Calculated properties

## Ca₃Cu₈Ga₃ [P1̄], neutral Ga antisite on the Cu site (next to 3 Ca, 3 Cu and 4 Ga), 28-atom supercell, referenced to the pure elements
HSE06 results
remark: doubtful: it includes the strain energy of another functional's geometry
formation energy: -0.16 eV

## In2SnBr2I2 [P-1], neutral Br interstitial, 35-atom cell, from the pure elements
HSE06 results
remark: doubtful: it includes the strain energy of another functional's geometry
formation energy: 0.07 eV

## Ga₃Al₂B₃P₈ [P222], neutral Al antisite on the B site (site 1 of 3), 32-atom supercell, referenced to the pure elements
r2SCAN results
formation energy: -1.77 eV

## Ca₂RhIn₈ [P4/mmm], neutral missing In atom (site 2 of 3), 33-atom supercell, referenced to the pure elements
PET-MAD-S 1.6 (machine-learned potential) results
formation energy: 1.01 eV

## Ti₂TaSn [P4₂/mmc], neutral missing Ta atom, 32-atom supercell, referenced to the pure elements
PBEsol results
formation energy: 1.42 eV

## InAl₂BN₄ [P4̄2m], neutral missing Al atom, 64-atom supercell, referenced to the pure elements
HSE06 results
remark: doubtful: it includes the strain energy of another functional's geometry
formation energy: 7.58 eV

## ordered Mg₂.₅Zn₀.₅In [C2/m], neutral Zn antisite on the In site, 32-atom supercell, referenced to the pure elements
HSE06 results
remark: doubtful: it includes the strain energy of another functional's geometry
formation energy: 0.14 eV

## ordered Hf₃.₅Zr₀.₅N₃ [Pm], neutral missing N atom (site 5 of 6), 28-atom supercell, referenced to the pure elements
HSE06 results
remark: doubtful: it includes the strain energy of another functional's geometry
formation energy: 3.49 eV

## Fe₆BSi₂ [P31m], neutral missing Si atom, 27-atom supercell, referenced to the pure elements
MACE-MPA-0 (machine-learned potential) results
formation energy: 2.21 eV

## Y₂IrNi₃ [R3̄m], neutral missing Ni atom, 24-atom supercell, referenced to the pure elements
SevenNet-0 (machine-learned potential) results
formation energy: 1.52 eV

## TeSe₂ [C2], neutral missing Se atom, 24-atom host supercell, Te-rich regime
LDA results
remark: doubtful: it includes the strain energy of another functional's geometry
formation energy: 1.26 eV

## Ta₄V₂C₃ [P3m1], neutral missing Ta atom (site 2 of 4), 36-atom supercell, referenced to the pure elements
HSE06 results
remark: doubtful: it includes the strain energy of another functional's geometry
formation energy: 5.46 eV

## La₆IrP₂Se₃ [P1̄], neutral interstitial La, 36-atom supercell, referenced to the pure elements
SOGGA results
remark: doubtful: it includes the strain energy of another functional's geometry
formation energy: 2.07 eV

## CsRbAg₂ZrTe₄ [P2], neutral missing Ag atom (site 2 of 2), 36-atom supercell, referenced to the pure elements
r²SCAN+rVV10 results
formation energy: 1.28 eV

## SrLaAgSe₃ [Cmcm], neutral missing Se atom (5-fold site), 36-atom supercell, referenced to the pure elements
PBEsol results
formation energy: 3.19 eV

## Y₂Zr₂N₃ [P1̄], neutral missing N atom (next to 3 Y and 3 Zr), 35-atom supercell, referenced to the pure elements
r2SCAN results
formation energy: 4.50 eV

## CaTiO3 [R-3], neutral O vacancy, 40-atom cell, from the pure elements
PBEsol results
formation energy: 5.86 eV

## GaAlBN₃ [Cmc2₁], neutral Al antisite on the B site, 24-atom supercell, referenced to the pure elements
LDA results
remark: doubtful: it includes the strain energy of another functional's geometry
formation energy: -0.94 eV

## ordered Cs₀.₂Rb₀.₈F [C2/m], neutral missing F atom (next to 1 Cs and 5 Rb), 30-atom supercell, referenced to the pure elements
PBEsol results
formation energy: 6.01 eV

## CaLa₂Ag₆ [P6/mmm], neutral missing Ag atom, 27-atom supercell, referenced to the pure elements
MS0 results
remark: doubtful: it includes the strain energy of another functional's geometry
formation energy: 0.95 eV

## IrO₂ [P4₂/mnm], neutral missing O atom, 24-atom host supercell, Ir-rich regime
SevenNet-0 (machine-learned potential) results
formation energy: 1.95 eV

## La4MnOS6 [P63mc], neutral S vacancy (5-fold site), 24-atom cell, from the pure elements
PBEsol results
remark: not the ground state
formation energy: 3.31 eV

## Sc₄BiSe₂ [P2₁/m], neutral missing Bi atom, 28-atom supercell, referenced to the pure elements
r2SCAN results
formation energy: 3.11 eV

## Ba2CuGeSi2 [Fmmm], neutral Ge-on-Si antisite, 24-atom cell, from the pure elements
PET-OMAD-S (machine-learned potential) results
formation energy: -0.18 eV